formula & space group & theory & result \\
\hline
RbNa3Pt2C4 & Pm & r2SCAN+rVV10 & V/N 20 Å3/atom \\
hexagonal CeNi2Pt3 & P6/mmm & PBE & incompressibility 173 GPa \\